Calculated properties

| formula | space group | system | method | remark | surface energy [J/m²] |
|---|---|---|---|---|---|
| monoclinic Cd$_8$Sb$_2$Te$_5$ | #15 | (001) facet | r²SCAN+rVV10 | perhaps lowered by a distortion | 0.5 |
| Sr8Al12SbO24I | P-43m | (110) surface | r²SCAN | may be polar | 1.1 |